compound; system; functional; remark; mean majority-channel V-d state energy in the valence band, E − E_VBM [eV]; bottom of the majority-spin V d level in the valence band (above the valence band edge) [eV]; upper edge of the majority-spin V d band in the valence band, relative to the VBM [eV]; fractional occupation of the majority-channel V d level in the valence band [%]; share on V of the majority-spin V d level in the valence band [%]
heavily vanadium-doped germanium (Fd-3m, 3.12% of sites substituted, 1.4×10²¹ cm⁻³); periodic array of neutral dopants, at the undoped r2SCAN lattice, no spin-orbit coupling, conduction band edge taken at L; LAK on r²SCAN geometries; not checked against measurements; -0.80; -1.83; -0.49; 100; 50